[EAM (force field)] Fe2Pd5Pt [I4/mmm, No. 139]: B_0 = 196 GPa